First-principles data

At the ωB97M-V/SMD//B3LYP-D4 with 12 explicit outer waters level, the [Ge(C2H2O3)(OH)4]²⁻ dianion in the aqueous phase (octahedral, singlet, ligand bound by 1 alcohol O and 1 carboxyl O; ligand, in any protonation state: glycolate) shows a total IAO charge of the explicit outer hydration shell of -0.73 e. At the ωB97M-V/SMD//B3LYP-D4 with 12 explicit outer waters level, the monocation [Cd(C3H3O4)(H2O)5]⁺ in water solution (octahedral, singlet, ligand bound by 1 carboxyl O, protonated at carboxyl O; ligand, in any protonation state: malonate) shows a total IAO charge of the explicit outer hydration shell of 0.30 e. At the ωB97M-V/SMD//B3LYP-D4 with 12 explicit outer waters level, aqueous-phase [WO2(C6H4NO2)(OH)2]− (octahedral, singlet, ligand bound by 1 carboxyl O and 1 ring N; ligand, in any protonation state: picolinate) shows a total IAO charge of the explicit outer hydration shell of -0.23 e. At the ωB97M-V/SMD//B3LYP-D4 with 12 explicit outer waters level, aqueous-phase [Cu(C7H5O3)(OH)]− (linear, singlet, ligand bound by 1 carboxyl O, protonated at phenolic O; ligand, in any protonation state: salicylate) shows a total IAO charge of the explicit outer hydration shell of -0.34 e.